crystal  space group  system  theory  remark  Fermi velocity averaged over the Fermi surface [×10⁵ m/s]
InPd$_2$Y$_2$  P4/mbm  r2SCAN lattice parameters and atomic positions  r2SCAN meta-GGA  -  5.05
ZrPdGe  Pnma  r2SCAN structure, axes b < a < c  LAK  its Fermi surface is small, so slight doping could change this greatly  3.35
NiP$_2$W  P6$_3$/mmc  r2SCAN lattice parameters and atomic positions  r2SCAN+SOC  -  5.07
CsCu$_4$Se$_3$  P4/mmm  r2SCAN lattice parameters and atomic positions  LAK  -  2.94